Simulation summary

Q: What does r2SCAN give for Mo3B2 [P4/mbm]?
A: The density of states N(E) averaged over approximately E_F ± 0.4 eV is 0.481 states/eV per atom.

Q: What does HSE06 give for Li substituting for Zn in BaMgZn2Ga2 [P-3m1] (1 in 18)?
A: The density of states N(E) averaged over approximately E_F ± 0.4 eV is 0.389 states/eV per atom.

Task: estimate the r2SCAN result for a neutral Al-on-Fe antisite defect in FeCo3Al2 [P4/mmm] (calculated in a cell of 24 atoms).
Answer: density of states N(E) averaged over approximately E_F ± 0.4 eV 0.310 states/eV per atom, electron spin polarization in an energy window around E_F 16.31 %, M_tot per cell 16.12 μ_B and largest atomic spin magnetic moment 3.060 μ_B

Task: estimate the HSE06 result for Te replacing Cl in Rb2NbCl6 [Fm-3m] (substitution level 1/24) (remark: doubtful: the cells may be in different spin or electronic states, so their differences needn't come from the stated change).
Answer: density of states N(E) averaged over approximately E_F ± 0.4 eV 0.341 states/eV per atom

Task: estimate the PBEsol result for Hf2IrAl8 [P4/mmm].
Answer: density of states N(E) averaged over approximately E_F ± 0.4 eV 0.372 states/eV per atom

Q: What does LDA give for Ni replacing Cu (next to 8 Al and 3 Co) in IrCoCu2Al6 [P3m1] (x_Ni = 25%)?
A: The density of states N(E) averaged over approximately E_F ± 0.4 eV is 0.347 states/eV per atom.

Q: What does r2SCAN give for Al replacing Ge (next to 4 Sn) in SnGe2 [I-4m2] (substitution level 1/20)?
A: The density of states N(E) averaged over approximately E_F ± 0.4 eV is 0.148 states/eV per atom.

Q: What does PBEsol give for NiCu3O6 [Cmmm]?
A: The density of states N(E) averaged over approximately E_F ± 0.4 eV is 0.715 states/eV per atom, the electron spin polarization in an energy window around E_F is -5.77 % and the largest atomic spin magnetic moment is 0.540 μ_B.

Q: What does PBEsol give for a neutral Sb vacancy defect (next to 1 B) in In4BSb5 [Cm] (calculated in a cell of 30 atoms)?
A: The density of states N(E) averaged over approximately E_F ± 0.4 eV is 0.211 states/eV per atom.

Task: estimate the HSE06 result for a neutral Al vacancy (11-fold site) in BaPt4Al6 [P-6m2] (33-atom cell).
Answer: density of states N(E) averaged over approximately E_F ± 0.4 eV 0.319 states/eV per atom

Task: estimate the r2SCAN result for neutral interstitial Rb in Rb3PtO4 [I4/mmm] (calculated in a cell of 32 atoms).
Answer: density of states N(E) averaged over approximately E_F ± 0.4 eV 0.913 states/eV per atom

Q: What does HISS+SOC give for Nb2W3Si3C8 [P3m1]?
A: The density of states N(E) averaged over approximately E_F ± 0.4 eV is 0.313 states/eV per atom.

Q: What does r2SCAN+SOC give for Sb replacing P in filled skutterudite YRu4P12 (substitution level 1/24) (remark: doubtful: the average over energy may be far from the value at the Fermi level itself, and can even change the other way)?
A: The density of states N(E) averaged over approximately E_F ± 0.4 eV is 0.167 states/eV per atom.

Task: estimate the r2SCAN+SOC result for a neutral In-on-Ru antisite defect (next to 6 In and 3 La) in LaRuIn [P31m] (calculated in a cell of 27 atoms).
Answer: density of states N(E) averaged over approximately E_F ± 0.4 eV 0.677 states/eV per atom

Task: estimate the HSE06 result for SnGe11 [Pm].
Answer: density of states N(E) averaged over approximately E_F ± 0.4 eV 0.021 states/eV per atom

Q: What does r2SCAN give for a neutral Ti vacancy in TiHfCN [P4/mmm] (32-atom cell)?
A: The density of states N(E) averaged over approximately E_F ± 0.4 eV is 0.213 states/eV per atom.

Q: What does r2SCAN-L give for Pd3In [Pmmn]?
A: The density of states N(E) averaged over approximately E_F ± 0.4 eV is 0.477 states/eV per atom.

Task: estimate the r2SCAN result for Ta substituting for Zr in ZrV2Ga4 [I4/mmm] (1 in 4).
Answer: density of states N(E) averaged over approximately E_F ± 0.4 eV 0.459 states/eV per atom

Q: What does r2SCAN+rVV10 give for Ni replacing Cu in ZrCuGe [P4/nmm] (substitution level 1/8)?
A: The density of states N(E) averaged over approximately E_F ± 0.4 eV is 0.385 states/eV per atom.

Q: What does mBEEF give for Sb replacing P in FeCoPd2P2 [P-4m2] (substitution level 1/8)?
A: The density of states N(E) averaged over approximately E_F ± 0.4 eV is 0.560 states/eV per atom.

Q: What does AM05 give for a neutral Ta vacancy defect (site 2 of 5) in Ta5Nb3C4 [Cm] (calculated in a cell of 36 atoms)?
A: The density of states N(E) averaged over approximately E_F ± 0.4 eV is 0.469 states/eV per atom.

Q: What does HSE06 give for a neutral Mo-on-W antisite defect in WMo2Ru5 [Fmm2] (calculated in a cell of 32 atoms)?
A: The density of states N(E) averaged over approximately E_F ± 0.4 eV is 0.613 states/eV per atom.

Task: estimate the PBEsol result for a neutral Sc vacancy defect (14-fold site) in Sc9Al3N2 [P-3m1] (calculated in a cell of 28 atoms).
Answer: density of states N(E) averaged over approximately E_F ± 0.4 eV 0.720 states/eV per atom

Task: estimate the PBEsol result for Nb replacing W in WSi2O6 [C2/c] (substitution level 1/4).
Answer: density of states N(E) averaged over approximately E_F ± 0.4 eV 0.168 states/eV per atom